MnCo₄Ni₄, (100) surface slab, about 11 Å thick (on the ordered crystal's own axes), with Pd for the outermost Ni; r2SCAN; electron work function 4.51 eV